First-principles data

Calculations on Sn2Pb2La5 [Cmce] with r²SCAN+rVV10 yield a density of 7.37 g/cm3, an E_compound − E_competing phases of -2 meV per atom, an energy of cohesion of 4.70 eV per atom and a N(E_F) of 0.43 per eV per atom.

Calculations on ReSrBaLiN4 [P21/m] (no spin) with r2SCAN yield a density of 6.02 g/cm3 and an energy of cohesion of 4.97 eV per atom.

Calculations on Al2La [P6/mmm] with r2SCAN yield a density of 4.16 g/cm3, an E_compound − E_competing phases of 26 meV per atom, an energy of cohesion of 4.22 eV per atom and a N(E_F) of 0.52 per eV per atom. Measurements on Al2La (Fd-3m) find a density of 4.74 g/cm³ (X-ray density).

Calculations on ZnAlSbTe [R3m] with r2SCAN yield a density of 4.88 g/cm3, an E_compound − E_competing phases of 9 meV per atom and an energy of cohesion of 2.88 eV per atom.

Calculations on ordered HgSe0.75S0.25 [P3221] with r²SCAN+rVV10 yield a density of 8.68 g/cm3, an E_compound − E_competing phases of 6 meV per atom and an energy of cohesion of 2.01 eV per atom.

With r2SCAN, we obtain for NbCu3Te2Se2 [Cmm2] a density of 5.88 g/cm3, an E_compound − E_competing phases of 2 meV per atom and an energy of cohesion of 3.95 eV per atom.

With r2SCAN, we obtain for IrRh5Hf4 [Cmmm] a density of 14.21 g/cm3, an E_compound − E_competing phases of 108 meV per atom, an energy of cohesion of 6.84 eV per atom and a N(E_F) of 0.66 per eV per atom.

With r²SCAN+rVV10, we obtain for InLiO2 [R-3m] a density of 5.92 g/cm3, an E_compound − E_competing phases of 17 meV per atom and an energy of cohesion of 4.46 eV per atom.

With r2SCAN, we obtain for NiHfSb [Pnma] a density of 11.43 g/cm3, an E_compound − E_competing phases of 114 meV per atom, an energy of cohesion of 5.07 eV per atom and a N(E_F) of 0.48 per eV per atom.

Calculations on NbCuGa [Amm2] with r2SCAN yield a density of 8.72 g/cm3, an E_compound − E_competing phases of 52 meV per atom, an energy of cohesion of 4.65 eV per atom and a N(E_F) of 0.36 per eV per atom.

Calculations on K2U2O7 [P21/c] with r2SCAN yield a density of 6.00 g/cm3, an E_compound − E_competing phases of -72 meV per atom and an energy of cohesion of 6.03 eV per atom.

Calculations on Ga4SrO7 [C2/c] with r²SCAN+rVV10 yield a density of 4.70 g/cm3, an E_compound − E_competing phases of 25 meV per atom and an energy of cohesion of 5.17 eV per atom.

Calculations on Ca3Ga2O6 [Pmc21] with r2SCAN yield a density of 4.45 g/cm3, an E_compound − E_competing phases of 84 meV per atom and an energy of cohesion of 5.30 eV per atom.

With r2SCAN, we obtain for CaTiB2O6 [R-3] a density of 3.27 g/cm3, an E_compound − E_competing phases of 7 meV per atom and an energy of cohesion of 6.66 eV per atom.

With r²SCAN+rVV10, we obtain for SnHg2Li5 [I4/mmm] a density of 6.56 g/cm3, an E_compound − E_competing phases of 4 meV per atom, an energy of cohesion of 2.03 eV per atom and a N(E_F) of 0.22 per eV per atom.

With r2SCAN, we obtain for AlTa [Cmmm] a density of 10.43 g/cm3, an E_compound − E_competing phases of 51 meV per atom, an energy of cohesion of 6.05 eV per atom and a N(E_F) of 0.33 per eV per atom.

Calculations on ZrTiC [F-43m] with r2SCAN yield a density of 5.38 g/cm3, an E_compound − E_competing phases of 52 meV per atom, an energy of cohesion of 6.69 eV per atom and a N(E_F) of 0.32 per eV per atom.

Calculations on CuSi2P3 [Cc] with r2SCAN yield a density of 3.30 g/cm3, an E_compound − E_competing phases of -100 meV per atom and an energy of cohesion of 4.17 eV per atom.

Calculations on Co2SnAs [P21/c] with r²SCAN+rVV10 yield a density of 8.99 g/cm3, an E_compound − E_competing phases of 3 meV per atom, an energy of cohesion of 4.24 eV per atom and a N(E_F) of 0.13 per eV per atom.

With r2SCAN, we obtain for A15 SnTa3 (no spin) a density of 14.82 g/cm3, an energy of cohesion of 6.87 eV per atom and a N(E_F) of 1.207 per eV per atom.

With r2SCAN, we obtain for Cu4Be [I4/mmm] a density of 8.18 g/cm3, an E_compound − E_competing phases of 13 meV per atom, an energy of cohesion of 3.91 eV per atom and a N(E_F) of 0.28 per eV per atom.

With r2SCAN, we obtain for Zr6MgN [P-1] a density of 5.82 g/cm3, an E_compound − E_competing phases of 98 meV per atom, an energy of cohesion of 5.51 eV per atom and a N(E_F) of 0.77 per eV per atom.

Calculations on Zr13Se24 [R-3] with r²SCAN+rVV10 yield a density of 5.52 g/cm3, an energy of cohesion of 5.43 eV per atom and a N(E_F) of 0.351 per eV per atom.

With r2SCAN, we obtain for Sc3Ge2 [P4/mbm] a density of 4.64 g/cm3, an E_compound − E_competing phases of 84 meV per atom, an energy of cohesion of 4.80 eV per atom and a N(E_F) of 0.85 per eV per atom.

With r²SCAN+rVV10, we obtain for Ruddlesden-Popper HfSr2O4 [I4/mmm] a density of 6.57 g/cm3, an E_compound − E_competing phases of 29 meV per atom and an energy of cohesion of 6.63 eV per atom.

With r²SCAN+rVV10, we obtain for RhNiMg4 [I422] a density of 4.11 g/cm3, an E_compound − E_competing phases of 25 meV per atom, an energy of cohesion of 3.23 eV per atom and a N(E_F) of 0.38 per eV per atom.

With r2SCAN, we obtain for Cu3Si2 [R-3m] a density of 6.72 g/cm3, an E_compound − E_competing phases of 187 meV per atom, an energy of cohesion of 4.08 eV per atom and a N(E_F) of 0.26 per eV per atom.

Calculations on ordered TiGe0.5Si1.5 [C2221] with r2SCAN yield a density of 4.84 g/cm3, an E_compound − E_competing phases of 65 meV per atom, an energy of cohesion of 5.01 eV per atom and a N(E_F) of 0.36 per eV per atom.

With r2SCAN, we obtain for CaZn2F6 [Pbcn] a density of 4.33 g/cm3, an E_compound − E_competing phases of 10 meV per atom and an energy of cohesion of 4.28 eV per atom.

Calculations on Rh2Si [Pnma] with r2SCAN yield a density of 9.85 g/cm3, an E_compound − E_competing phases of -34 meV per atom, an energy of cohesion of 5.91 eV per atom and a N(E_F) of 0.75 per eV per atom. In the lab, Rh2Si (Pnma) shows a density of 9.9 g/cm³ (α-Co2Si type).

With PBEsol, we obtain for B20 RuGe [P213] a density of 10.24 g/cm3 and an E_compound − E_competing phases of 11 meV per atom.

With r2SCAN, we obtain for Zn2Ge2AsP3 [C2] a density of 4.49 g/cm3, an E_compound − E_competing phases of 4 meV per atom and an energy of cohesion of 3.24 eV per atom.